First-principles data

Compound & Case & Theory & Remark & Result \\
\hline
AlN (wurtzite), Zn content 8.33% and Hf content 8.33% of cation sites & (0001) film at +1% biaxial strain, one quasi-random Al40Zn4Hf4N48 cell, single domain & DFT-LDA & the same calculation in r2SCAN+rVV10 missed its lab check & substrate-clamped piezoelectric constant d33,f in the out-of-plane direction 7.67 pm/V \\
amorphous phase of In-Ga-Zn-O with 2:1:2 cation stoichiometry & O atom (bonded to 1 In, 2 Ga and 1 Zn; to 1 In and 2 Ga without the defect; 2.48 Å from the defect) at interstitial H (charge -1; as H on metal; nearest metals Ga at 1.6 Å, Ga at 2.1 Å, Zn at 2.9 Å, Ga at 3.2 Å and Ga at 3.2 Å) & r2SCAN meta-GGA & such values missed their lab check; a learned potential made the glass; usually not the lowest form at this charge & ¹⁷O C_Q 4.80 MHz; electric-field-gradient (EFG) asymmetry η 0.59 \\